According to WC, MnWIr6 (P-6m2, hexagonal) (remark: not the ground state; doubtful: it includes the strain energy of another functional's geometry) has an excess enthalpy over a mechanical mixture of P63/mmc WIr3 and P63/mmc MnIr3 of -0.733 meV per atom.